First-principles data

orthorhombic Nb$_{2}$Mn$_{2}$FeAl (Cmcm)
functional: PET-OMat-S (machine-learned potential)
formation enthalpy: -0.28 eV per atom

tetragonal Cs$_{2}$GeBrCl$_{4}$I (I4mm)
functional: DFT-LDA
remark: doubtful: it includes the strain energy of another functional's geometry
formation enthalpy: -1.50 eV per atom

monoclinic Li$_{4}$Sr$_{4}$AsP$_{3}$ (Pm)
functional: DFT (PBEsol)
formation enthalpy: -1.01 eV per atom

TiAl (Pmma)
functional: DFT (PBEsol)
formation enthalpy: -0.32 eV per atom
experimental value: TiAl (P4/mmm): formation enthalpy -0.389 eV/atom (298 K)